compound & space group & theory & remark & formation energy [eV per atom] \\
\hline
HgBe4Se2Te3 & R3m & mBEEF & doubtful: it includes the strain energy of another functional's geometry & -0.44 \\
Y2LuAlO & P4/mmm & HSE06 hybrid DFT & - & -1.39 \\